First-principles data

NiW, (110) film, about 9 Å thick, with Pt for the outermost W by PBEsol => mean distance to the nearest neighbour 2.547 Å, height between the outermost atoms 7.363 Å, distance from a replaced site to the nearest atom of the rest of the film 2.589 Å
IrCoGe₂ (P2₁) by MACE-MPA-0 (machine-learned potential) => volume 13.9 Å³/atom
Th₂Al(101) (I4/mcm), 4.5 Å film by r²SCAN+SOC => calculated band gap 0.00 eV; vs measured: bulk Th2Al (C16 (Al2Cu type), I4/mcm): band gap = 0 eV (a metal, no gap)
ZrNbC2 (R-3m) by SevenNet-l3i5 (machine-learned potential) => volume 12.2 Å³/atom
Ge₃Si₅ (P1), substitutional Bi on the Ge site (site 1 of 3), 1 in 12 by PBE => lattice constant a 3.960 Å, lattice constant b 6.877 Å, lattice constant c 6.885 Å, mean distance from the doped site to its 4 nearest neighbours 2.692 Å, change in volume per atom 1.875 %
CoFe(010) (Cmmm), 15.9 Å film by SevenNet-l3i5 (machine-learned potential) => surface energy 2.62 J/m2
Zr3C2 (R-3c), (0001) surface, 10.7 Å film by PBE (remark: doubtful: it includes the strain energy of another functional's geometry) => surface energy 1.20 J/m2
In2Al5 (C2/m), (100) surface, 13.4 Å film by LDA => mean distance to the nearest neighbour 2.790 Å, distance between the film's outermost nuclei 12.69 Å, shortest distance between two atoms 2.671 Å
anti-Ruddlesden–Popper Ca4As2O (I4/mmm), (100) surface, 11.2 Å film by r²SCAN+rVV10 => surface energy 1.15 J/m2
HfZr₂N₃(110) (I4/mmm), 9.2 Å film by PBE => mean distance to the nearest neighbour 2.213 Å, distance between the film's outermost nuclei 7.015 Å, shortest distance between two atoms 2.122 Å
CaAg (Cmcm), (001) surface, 9.4 Å film by r²SCAN+rVV10 => work function 3.22 eV
InGaPAs(112̄0) (R3m), 6.1 Å film by WC => electron affinity 4.65 eV
Li₂CrO₃(010) (Cc), 8.4 Å film by PBE => largest spin moment on one atom 2.236 μB
HfZrO₄(110) (I4₁/a), 5.4 Å film by r2SCAN => ionization energy 5.59 eV
ZnSnO₃(001) (C2/m), 18.0 Å film by PBEsol+D3 => electron affinity 6.48 eV
GaSe, 2D slab by revPBE+D3(BJ) => electron affinity 3.32 eV